Simulation summary

ωB97M-V//ωB97X-D3(BJ) predicts that the splitting of CH₃CHF₂⁺ in vacuum into neutral CHF₂ and the CH₃ cation (parent molecule: 1,1-difluoroethane) (remark: not checked against measurements) has a dissociation energy at 0 K of 2.34 eV.

PBEsol gives a stack of orthorhombic Hf0.5Zr0.5O2 between W(001) electrodes (interface 1) (remark: one small model of the interface; the same calculation in HSE06 failed its lab check) an electron barrier from the Fermi level to the oxide's CBM of 0.59 eV.